First-principles data

Compound & Space group & Theory & Transverse speed of sound in a polycrystal [km/s] & Elastic Debye temperature [K] & observed \\
\hline
GaAl2B2As5 & Imm2 & GGA-PBEsol & 3.472 & 431.6 & - \\
Al3As2Sb & P3m1 & GGA-PBEsol & 2.985 & 338.4 & - \\
cubic indium(III) nitride & - & GFN1-xTB (tight binding) & 2.240 & 288.4 & InN (P63mc): Debye temperature 660 K (calorimetric, fit over narrow temperature range, heat capacity Debye fit) \\
LiInOTe & Pmm2 & GGA-PBEsol & 1.387 & 168.0 & - \\